Calculations on a randomly mixed alloy of Mn0.5In0.5Pd3 in I4/mmm with r2SCAN meta-GGA yield an average magnitude of the local Mn spin moment (atomic spheres) of 4.23 Bohr magnetons.